| Crystal | Space group | Functional | Remark | Result |
|---|---|---|---|---|
| GaSr₂Te₅Y | Cmc2₁ | r2SCAN+rVV10 | - | single-crystal elastic constant C11 80.3 GPa; single-crystal elastic constant C12 18.4 GPa; single-crystal elastic constant C13 26.6 GPa; single-crystal elastic constant C22 49.5 GPa; single-crystal elastic constant C23 26.3 GPa; single-crystal elastic constant C33 53.1 GPa |
| Li₂Mn₃O₈Rh | C2/m | r2SCAN+U | - | m_h* (19° from c*) 1.5 m₀; hole effective mass at 19° from the a axis 2.6 m₀; hole effective mass along b 6.4 m₀ |
| Ca₂PdRh | P4/mmm | r2SCAN | - | E_f -0.48 eV/atom |
| Cl₂O₆Pb₂PdSe₂ | P2₁/c | r2SCAN shifted to the HSE06 gap | - | RI (long-wavelength limit) 2.06; ion-clamped dielectric constant 4.24; refractive index at 589 nm 2.13; Δn (long-wavelength limit) 0.072; birefringence at a wavelength of 589 nm 0.071; constringence 20 |
| hexagonal Laves phase Os₂Pu | - | r2SCAN | metallic, and in good metals electrons carry most of the heat | K/G 5.00; speed of sound (longitudinal) 3.81 km s⁻¹; shear wave velocity 1.51 km s⁻¹; average sound speed v_avg 1.71 km s⁻¹; Debye temperature (Θ_D) 195 K; minimal lattice thermal conductivity (k_min) 0.55 W/(m K) |
| C₁₈H₂₈Cl₂F₁₀P₂Pd | P1̄ | r2SCAN+rVV10 | - | convex hull distance ΔE_hull 219 meV atom⁻¹; E_coh 4.24 eV/atom; mass per unit volume 1.84 g/cm3 |
| Mg3Zr | Pm-3m | r2SCAN | - | ħω_p 3.33 eV; Fermi velocity v_F (rms) 3.62 ×10⁵ m/s; product of resistivity and mean free path 18.0 ×10⁻¹⁶ Ω m² |
| Au₅MgTe | P4/mmm | r2SCAN | - | modulus of rigidity (G) 20.9 GPa; Young's modulus E 58.6 GPa; Poisson ratio 0.40; mass per unit volume 13.5 g/cm3; bulk modulus of elasticity 101 GPa; universal elastic anisotropy index 0.24 |